First-principles data

Within PBEsol, Cl substituting for S (6-fold site) in a sheet of GeBi2S2Te2 (1 in 8) is found to have a substitution energy E_sub of 0.05 eV.